## BaF2 (barium fluoride) (Fm-3m, No. 225), (111) cleavage, CaF2-type, interlayer spacing 1.79 Å at the cut, F termination on both faces
HSE06 on r2SCAN geometries results
remark: not checked against measurements
relaxed W_sep (1×1 cell, total for the two surfaces): 0.582 J m-2

## MgO (Fm-3m), cleavage on the (210) plane, cut between atomic planes 0.94 Å apart, with Mg and O outermost on both sides
r2SCAN+rVV10 on r2SCAN geometries results
remark: not checked against measurements
relaxed W_sep (1×1 cell, total for the two surfaces): 4.11 J m-2
rigid W_sep (both faces together, unrelaxed): 4.67 J m-2
σ_max of the rigid traction–separation curve (estimated at the r²SCAN peak position): 30.5 GPa